Calculated properties

Task: estimate the MVS result for PtCo₂IrSi₄ [No. 47].
Answer: DOS near E_F (about ±0.2 eV) 0.362 states/eV per atom, spin polarization P close to the Fermi level -0.98 % and maximum atom-resolved spin moment 0.924 μB